With HSE, we obtain for an O vacancy near the interfaces of HfO$_{2}$ over SiO$_{2}$ on Si(001) (3.6 Å deep in a-HfO$_{2}$, measured from interface 3, the 2nd SiO$_{2}$/HfO$_{2}$ interface, 3-fold Hf-coordinated site) (remark: one site in one model) a total spin magnetic moment (q = +2) of 0.00 Bohr magnetons and a shortest Hf–Hf internuclear distance across the vacancy with defect charge q = +2 of 3.33 angstrom.
Calculations on interstitial O near the interface of SiO2 on Si3N4 (1.4 Å into the amorphous Si3N4 from interface 2, bonded to 2 Si at charge +2, bonded to 2 Si at charge -2) with HSE (remark: one site in one model; its depth differs with its charge) yield a total spin magnetic moment (q = +1) of 1 Bohr magnetons, a shortest bond distance from the O atom, to a neighbouring Si, charge state +1 of 1.605 angstrom, an IAO-based partial atomic charge on O at total charge +1 of -0.88 e and a largest local magnetic moment by Hirshfeld analysis, on N, charge state +1 of 0.37 Bohr magnetons.